We ran DD-PBE0 + transition-state theory with r²SCAN prefactors on O-site vacancy in 1:2 In:Ga amorphous oxide (cation atomic ratio) (mean over sites) (remark: a learned potential made the glass; not checked against measurements; leaves out hops that are too fast for the theory, which lowers the mean) and found that its log10 k_hop(100 °C) in s⁻¹, minimum-Em vacancy jump, vacancy charge +2 is 2.3, its log10 k_hop(250 °C) in s⁻¹, minimum-Em vacancy jump, vacancy charge +2 is 5.2 and its log10 k_hop(400 °C) in s⁻¹, minimum-Em vacancy jump, vacancy charge +2 is 6.9.